| Formula | Case | Functional | Remark | Result |
|---|---|---|---|---|
| reaction RuO(tmm)* → Ru(tmm)* + O* on Ru(10-11) | tmm: trimethylenemethane | harmonic transition-state theory on r2SCAN+rVV10//rev-vdW-DF2 | the same calculation in rev-vdW-DF2 missed its lab check on barriers | log10 of the forward rate constant in s⁻¹ at 200 °C 6.9; log10 of the forward rate constant in s⁻¹ at 300 °C 7.9; log10 of the forward rate constant in s⁻¹ at 400 °C 8.6; log10 of the reverse reaction rate per site in s⁻¹ at unit coverages and 300 °C 6.7 |
| Mo(PF)F* dissociation into MoF* and PF* on Mo(110) | - | harmonic transition-state theory on rev-vdW-DF2 | this method missed its lab check on barriers | log10 of the forward rate constant in s⁻¹ at 200 °C 3.7; log10 of the forward rate constant in s⁻¹ at 300 °C 5.3; log10 of the forward rate constant in s⁻¹ at 400 °C 6.5; log10 of the reverse reaction rate per site in s⁻¹ at unit coverages and 300 °C 6.1 |
| surface step CH$_2$C(C)O* + O* → CHC(C)O* + OH* on the (211) face of rhodium | - | harmonic transition-state theory on rev-vdW-DF2 | this method missed its lab check on barriers | log10 of the forward rate constant in site⁻¹ s⁻¹ at 200 °C and unit coverages -4.2; log10 of the forward rate constant in site⁻¹ s⁻¹ at 300 °C and unit coverages -1.2; log10 of the forward rate constant in site⁻¹ s⁻¹ at 400 °C and unit coverages 0.9; log10 of the reverse reaction rate per site in s⁻¹ at unit coverages and 300 °C -2.2 |
| the reaction SiH2F2* → SiH2F* + F* on Ir(211) | - | harmonic transition-state theory on rev-vdW-DF2 | this method missed its lab check on barriers; it probably has a faster way to split | log10 of the forward rate constant in s⁻¹ at 200 °C 5.0; log10 of the forward rate constant in s⁻¹ at 300 °C 6.1; log10 of the forward rate constant in s⁻¹ at 400 °C 7.0; log10 of the reactive uptake coefficient per gas-surface collision at T = 300 °C -6.4 |